First-principles data

Crystal, Symmetry, Functional, Result, lab value
La2Pd2GeAs, P-6m2, DFT (PBEsol), electron-phonon resistivity at 300 K along the direction of highest conductivity 65.98 μΩ-cm; electrical resistivity anisotropy ratio (max/min) 3.84; line resistivity at 8 nm linewidth and 300 K (square cross-section) 85.5 μΩ-cm, -
matlockite (PbClF), P4/nmm, r2SCAN meta-GGA, crystal density 7.07 g cm⁻³, density 7.05 g/cm³ (matlockite)